Calculated properties

Compound & Symmetry & System & Method & Remark & Result \\
\hline
the reaction CHCC* → CH* + C2* on Al-terminated Al3Ta(110) & - & - & rev-vdW-DF2 & this method missed its lab check & activation barrier from the adsorbed reactant 2.01 eV \\
polar dissociation InO2 + e⁻ → O⁻ + InO⁺ (weakly associated fragments) + e⁻ in the gas phase & - & - & r2SCAN-D4//ωB97X-D3(BJ) & not checked against measurements & thermochemical threshold energy at 0 K 10.41 eV \\
fragmentation CH2NH2(a) → CH2(a) + NH2(a) on (10-11)-oriented ε-TaN with nitrogen termination & - & - & RPBE//rev-vdW-DF2 & - & activation barrier from the adsorbed reactant 0.96 eV \\
gas-phase dissociative electron attachment e⁻ + RhMe(CO)4 → RhMe(CO)3⁻ + CO & - & - & PBE0-D3(BJ)//ωB97X-D3(BJ) & not checked against measurements & thermochemical threshold energy at 0 K -0.45 eV \\
Ru5 on S-deficient monolayer MoS2 (freestanding, one S vacancy per 16 top S sites) & - & most stable isomer not lying flat on the surface & r2SCAN+rVV10 & - & shortest Ru-Ru distance within the cluster 2.23 Å; shortest distance to a surface S atom 2.32 Å; net Bader charge on the cluster 0.73 e; net Hirshfeld spin moment on the cluster 2.1 μB; adhesion energy against the free cluster frozen in this shape (positive if bound) 8.03 eV \\
the third transition state in the aqueous cleavage of the Si-N bond of Si(OH)3-N(SiH3)2 (a cluster model of silicon nitride) by HF & - & 3 further explicit waters, etchant at 1 mol/L, associative path; at this point: Si-N breaks & B3LYP-D4/C-PCM & - & Si-N distance (bond to the leaving group) 2.358 Å; magnitude of the imaginary frequency 183 cm-1 \\
SiH2Cl2 adsorbed on Si0.5Ge0.5(100), with OH on each dimer's Si and H on its Ge, on alternate sides of the row & - & coverage 0.82 per nm², intact & HSE06-D3//r2SCAN+rVV10 & not checked against measurements; one random arrangement of the alloy & adsorption energy (negative if bound) -0.62 eV \\
gas-phase ion-pair formation e⁻ + MoOCl(NMe2) → MoO(NMe2)⁺ + Cl⁻ + e⁻ & - & - & B2GP-PLYP-D3(BJ)//ωB97X-D3(BJ) & not checked against measurements; a ground state's spin is unsure & thermochemical threshold energy at 0 K 8.05 eV \\
amorphous In-Ga oxide (In:Ga = 2:1) & - & In atom (bonded to 5 O; 3.92 Å from the defect) at an O vacancy holding one H (charge +1; as H on metal; the missing O was bonded to 2 In and 1 Ga; nearest metals In at 2.0 Å, In at 2.1 Å, Ga at 2.8 Å, In at 3.1 Å and Ga at 3.2 Å) & LAK on r2SCAN geometries & such values missed their lab check, which had only other elements; a learned potential made the glass; includes a lasting rearrangement of the glass; the sign means little, as η is near 1 & quadrupole coupling C_Q of ¹¹⁵In 296 MHz \\
the gas-phase dissociation GaMe(SMe)⁺ → GaMe⁺ + SMe & - & - & ωB97M-V//ωB97X-D3(BJ) & not checked against measurements & dissociation energy at 0 K 3.19 eV \\
clean (110) facet of Mo & - & reaction C5H7O2* + H2O → Hacac + OH* at a full inhibitor layer of acetylacetone (enol) (bound by Hacac → C5H7O2* + ½ H2; 3.3 per nm²), 1.54 nm² periodic slab model & RPBE//r2SCAN+rVV10 & r2SCAN+rVV10 missed its lab check on layers' densities and losses; a higher saddle may lie on the way; the reference surface relaxed to a lower form & transition-state energy (relative to the separated reactants) 1.27 eV \\
the reaction NbF4* → NbF3* + F* on Si-terminated NbSi2(10-12) & - & - & RPBE//rev-vdW-DF2 & this method puts whole depositions too far uphill; the surface itself rearranges & reaction energy (each species adsorbed separately) 0.03 eV \\
missing oxygen atom in amorphous In-Zn oxide with an In-to-Zn atomic ratio of 1:2 & - & 156-atom model no. 1 & HISS & a learned potential made the glass; not checked against measurements & transition level below conduction band (+2/0, between each charge's most stable site) -0.13 eV \\
bromellite (beryllium monoxide) & - & S substituting for O, direction-averaged value for charge-neutral defects & HSE06 (partly with r2SCAN force constants) + T-matrix and Boltzmann transport & the same calculation in r2SCAN missed its lab check & lattice thermal conductivity at 300 K (1e17 defects/cm³) 382 W/(m K); lattice thermal conductivity at 300 K (1e18 defects/cm³) 379 W/(m K); lattice thermal conductivity at 300 K (1e19 defects/cm³) 350 W/(m K); lattice thermal conductivity at 300 K (1e20 defects/cm³) 225 W/(m K); lattice thermal conductivity at 300 K (1e21 defects/cm³) 92.5 W/(m K) \\
Br atom loss from gaseous HfClBr2 to form HfClBr & - & - & PBE0-D3(BJ)//ωB97X-D3(BJ) & not checked against measurements & bond dissociation energy at 0 K 4.56 eV \\
zinc-blende indium monoarsenide & F-43m, #216 & Si substituting for In, each chemical potential set to the energy per atom of the pure element & rev-vdW-DF2 with HSE06 band edges & not checked against measurements & formation energy with Fermi level in mid gap 0.18 eV; most stable charge with Fermi level in mid gap 1 e \\
Si_Ga accompanied by added H near the interface of an a-SiO2 layer on a-InGaZnO4 (model #2) & - & at a depth of 4.2 Å in amorphous InGaZnO4 from interface 1 & DFT-r2SCAN & one site in one model; not checked against measurements & binding energy (positive if bound) relative to a free H atom (Fermi level at the VBM of amorphous InGaZnO4) 4.09 eV; binding energy (positive if bound) relative to a free H atom (Fermi level at mid-gap of amorphous InGaZnO4) 3.34 eV; binding energy (positive if bound) relative to a free H atom (Fermi level at the CBM of amorphous InGaZnO4) 2.58 eV \\
protonolysis reaction NbBr5(g) + CH3OH(g) → Nb(CH3O)Br4(g) + HBr(g) & - & - & ωB97X-D3(BJ) & - & reaction entropy at 298 K and 1 bar 6.9 J/(mol K); zero-point contribution to the reaction enthalpy -9.7 kJ/mol \\
the gas-phase dissociative ionization e⁻ + SeHPh → SeH + Ph⁺ + 2 e⁻ & - & - & ωB97M-V//ωB97X-D3(BJ) & not checked against measurements & thermochemical threshold energy at 0 K 11.21 eV \\
wurtzite-type Al0.75Sc0.25N with zinc substituted on 4.17% and silicon on 4.17% of the cation sites & - & 0 GPa, Al32Sc12Si2Zn2N48 quasirandom supercell, single configuration & DFT (LDA) & - & longitudinal sound speed along c at open circuit 8.94 km/s \\
gas-phase reaction [Zn(SH)2]2 → 2 Zn(SH)2 & - & - & a collision-limit estimate on ωB97M(2)//PBE0-D3(BJ) & not checked against measurements & log10 of an upper bound on the high-pressure rate constant in s⁻¹ (200 °C) 7.5; log10 of an upper bound on the high-pressure rate constant in s⁻¹ (300 °C) 9.5; log10 of an upper bound on the high-pressure rate constant in s⁻¹ (400 °C) 10.8 \\
β-trisilicon tetranitride & P63/m, #176 & C substituting for Si adjacent to C substituting for Si, charge +1, spin 1/2, about Cs symmetry, nucleus: N with 1 C at 1.53 Å and 2 Si at 1.76 to 1.77 Å, 2.41 Å from the atom with the most spin, mean of 2 alike & DFT-HSE06 & - & isotropic ¹⁴N hyperfine coupling a 10.4 MHz; axial ¹⁴N hyperfine coupling b (A∥ = a + 2b) 2.26 MHz; net spin on the atom (in its Voronoi cell) 0.036 electrons; net s spin on the atom (in its PAW sphere) 0.004 electrons; net p spin on the atom (in its PAW sphere) 0.026 electrons \\
4H-carborundum & P63mc, #186 & Si vacancy defect adjacent to P substituting for Si, lowest-energy structure on the migration pathway & DFT-HSE06 & a rival form or path lies close; not checked against measurements & relaxation volume (charge -2, Fermi level at the valence band top) 1.3 Å³; relaxation volume (charge -2, Fermi level at the conduction band bottom) 0.6 Å³ \\
ZnInGaO4 & R3m & Ge on In's site, ordered model, charge +1, no free-carrier scattering, 1e20 defects/cm³, averaged over directions & HSE06 (partly with r2SCAN force constants) + T-matrix and Boltzmann transport & the same calculation in r2SCAN missed its lab check on dopants that give free carriers; the real, disordered material conducts heat much less well & lattice thermal conductivity at 300 K (with only the defect's mass change) 24.8 W/(m K) \\